Computed values

Crystal  Case  Method  Remark  Binding energy to a neighboring Nb vacancy (positive = attractive) [eV]
Ag on Nb's site in amorphous NbN  mean over sites  PBEsol on r²SCAN geometries  not checked against measurements; a learned potential made the glass; some hops differ from the host atom's; sites were chosen for an easy hop of the host's atom  0.33